Simulation summary

Formula & Space group & Functional & Shortfall of the RPA's cohesive energy [eV per atom] \\
\hline
monoclinic SrAl$_{2}$O$_{4}$ & - & derived from diffusion Monte Carlo on cohesion (with LDA's fixed nodes) and from the RPA on formation and cohesion (on r2SCAN's orbitals) & 0.24 \\
LiC3H2N7·H2O & P-1 & derived from diffusion Monte Carlo on cohesion (with LDA's fixed nodes) and from the RPA on formation and cohesion (on r2SCAN's orbitals) & 0.21 \\
BaS3 & P-421m & derived from diffusion Monte Carlo on cohesion (with LDA's fixed nodes) and from the RPA on formation and cohesion (on r2SCAN's orbitals) & 0.18 \\